First-principles data

La diffusion along the Σ11 (113)[1-10] symmetric tilt grain boundary in fcc Rh by r2SCAN (remark: this method missed its lab check) -> vacancy-mediated migration barrier of substitutional La on Rh sites along [1-10], as an La–vacancy pair 3.14 eV, vacancy-mediated migration barrier of substitutional La on Rh sites along [33-2], as an La–vacancy pair 3.55 eV